DFT results

Al$_3$Cu$_4$Ir (P3m1) by MACE-MPA-0 (machine-learned potential) -> Voigt–Reuss–Hill shear modulus 46.84 GPa, modulus of elasticity (Hill average) 125.2 GPa, stiffness matrix element C11 190.8 GPa, stiffness matrix element C12 100.8 GPa, stiffness matrix element C13 87.98 GPa, stiffness matrix element C33 216.3 GPa
CoGeTi$_2$ (F-43m) by r²SCAN -> Voigt–Reuss–Hill shear modulus 64.56 GPa, modulus of elasticity (Hill average) 169.9 GPa, stiffness matrix element C11 226.7 GPa, stiffness matrix element C12 117.8 GPa, stiffness matrix element C44 72.38 GPa, largest single-site spin moment (m$_{max}$) 1.587 μB
CaN$_2$Zr (R-3m) by r²SCAN -> Voigt–Reuss–Hill shear modulus 133.6 GPa, modulus of elasticity (Hill average) 319.8 GPa, stiffness matrix element C11 381.6 GPa, stiffness matrix element C12 90.45 GPa, stiffness matrix element C13 72.89 GPa
ordered GeTe$_{0.25}$Se$_{1.75}$ (P3m1) by GGA-PBEsol -> Voigt–Reuss–Hill shear modulus 11.84 GPa, modulus of elasticity (Hill average) 31.29 GPa, frequency of the highest optical mode at Γ in the computed cell 254.9 cm⁻¹, Poisson's ratio (Hill) 0.321, speed of sound (longitudinal, polycrystalline) 2.794 km/s, isotropic aggregate V$_S$ 1.433 km/s
ordered Cs$_{0.5}$K$_{0.5}$InCl$_3$ (R3) by MACE-MPA-0 (machine-learned potential) -> Voigt–Reuss–Hill shear modulus 6.02 GPa, modulus of elasticity (Hill average) 16.08 GPa, stiffness matrix element C11 26.87 GPa, stiffness matrix element C12 14.59 GPa, stiffness matrix element C13 11.96 GPa, stiffness matrix element C33 18.89 GPa
ordered Sn$_{0.5}$Ge$_{0.25}$Si$_{0.25}$O$_2$ (C2/m) by PET-OMAD-S (machine-learned potential) -> Voigt–Reuss–Hill shear modulus 114.2 GPa, modulus of elasticity (Hill average) 292.0 GPa, Poisson's ratio (Hill) 0.279, speed of sound (longitudinal, polycrystalline) 7.722 km/s, isotropic aggregate V$_S$ 4.279 km/s, Debye temperature from elastic wave velocities 651.3 K
RhSc$_2$Zn (P4/mmm) by MACE-MPA-0 (machine-learned potential) -> Voigt–Reuss–Hill shear modulus 43.26 GPa, modulus of elasticity (Hill average) 111.0 GPa, stiffness matrix element C11 127.1 GPa, stiffness matrix element C12 67.79 GPa, stiffness matrix element C13 59.87 GPa, stiffness matrix element C33 139.3 GPa
VHgBr4 (C2/m) by HSE06+D3(BJ) (remark: not the ground state) -> Voigt–Reuss–Hill shear modulus 10.85 GPa, modulus of elasticity (Hill average) 28.60 GPa, largest single-site spin moment (m$_{max}$) 2.691 μB, Poisson's ratio (Hill) 0.318